reaction Si3H8* + F* → SiH3SiH2SiH2* + HF* on Si-terminated TaSi2(10-12) precovered with 15.7 F per nm², periodic surface cell of 1.53 square nanometres / RPBE//rev-vdW-DF2 (remark: the layer has a lower arrangement that the search missed; the barrier may be far too high, as the path may not begin at the reactant's lowest pose; the surface itself rearranges; the layer rearranges into a higher form than its reference, and a lower one may exist; the search may have missed a lower arrangement of the layer; may include a further rebuilding of the surface; the clean surface was searched harder than the layer; it binds differently on the clean surface; the clean surface's value is doubtful) / difference in gas-referenced transition-state energy between the covered and clean surfaces (covered − clean) 1.75 eV
H2* → 2 H* step over Ir(211) with ethylcyclopentadienyl (EtCp) preadsorbed at 2.2 ligands/nm², periodic surface cell of 1.82 square nanometres / rev-vdW-DF2 (remark: this method missed its lab check on clean surfaces' barriers; the saddle is mainly another motion than the bond's breaking; the clean surface's cell may differ in width; the clean surface's value is doubtful) / difference in gas-referenced transition-state energy between the covered and clean surfaces (covered − clean) -0.04 eV